Within PBEsol, Si8GeC3 in #6 (remark: doubtful: the cell and its end members may not have kept one structure) is found to have a mixing energy relative to Si2C and Si2Ge in the Pm structure of -27.75 meV per atom.